{"compound": "fluorite-type RaF2", "method": "r²SCAN", "density [g/cm³]": 6.72, "energy above competing phases [meV/atom]": -824, "cohesive energy [eV/atom]": 5.15, "measured": "density 6.74 g/cm³ (CaF2 type, X-ray diffraction)"}
{"compound": "AgZn2InTe4", "space_group": "I-42m", "method": "r²SCAN", "density [g/cm³]": 5.74, "energy above competing phases [meV/atom]": 10, "cohesive energy [eV/atom]": 2.62}
{"compound": "Ir2MgPr2", "space_group": "Immm, orthorhombic", "method": "r²SCAN", "density [g/cm³]": 10.06, "energy above competing phases [meV/atom]": -1, "states at Fermi level [per eV per atom]": 0.63}
{"compound": "Ag3Zn4F12", "space_group": "Im-3", "method": "r²SCAN+rVV10", "density [g/cm³]": 5.60, "energy above competing phases [meV/atom]": 25, "cohesive energy [eV/atom]": 3.51, "states at Fermi level [per eV per atom]": 0.77}
{"compound": "Ni4Y7LuF32", "space_group": "Cm, monoclinic", "method": "r²SCAN+U", "density [g/cm³]": 4.79, "energy above competing phases [meV/atom]": 49}
{"compound": "CuFe(NO)(CN)5", "space_group": "I4mm", "method": "r²SCAN+rVV10", "density [g/cm³]": 1.71, "energy above competing phases [meV/atom]": 584, "cohesive energy [eV/atom]": 5.31}
{"compound": "Nd8SrAg7Cs16Br48", "space_group": "Fm-3m, cubic", "method": "HSEsol", "density [g/cm³]": 4.47, "energy above competing phases [meV/atom]": 59}
{"compound": "Sn2Fe6Si", "space_group": "P-62m, hexagonal", "method": "r²SCAN", "density [g/cm³]": 7.91, "energy above competing phases [meV/atom]": 239, "cohesive energy [eV/atom]": 4.22, "states at Fermi level [per eV per atom]": 0.53}
{"compound": "AlCuTeS", "space_group": "I212121, orthorhombic", "method": "r²SCAN+rVV10", "density [g/cm³]": 4.65, "energy above competing phases [meV/atom]": 71, "cohesive energy [eV/atom]": 3.97}
{"compound": "Y2NiAlGe5", "space_group": "Amm2", "method": "r²SCAN", "density [g/cm³]": 6.02, "energy above competing phases [meV/atom]": 53, "cohesive energy [eV/atom]": 4.55, "states at Fermi level [per eV per atom]": 0.37}
{"compound": "zinc blende BePo", "method": "r²SCAN", "density [g/cm³]": 7.16, "energy above competing phases [meV/atom]": -115, "cohesive energy [eV/atom]": 3.11, "measured": "density 7.3 g/cm³ (sphalerite)"}
{"compound": "AlBe4Cu", "space_group": "F-43m, cubic", "method": "r²SCAN", "density [g/cm³]": 3.70, "energy above competing phases [meV/atom]": 6, "cohesive energy [eV/atom]": 3.87, "states at Fermi level [per eV per atom]": 0.12}